Within r2SCAN, ReNbBiO6(001) surface (space group P21/c) is found to have an E_surf of 0.99 J/m^2.

CdBaO2(101) surface (space group P4/mmm) was studied in r2SCAN, where its E_surf equals 0.53 J/m^2.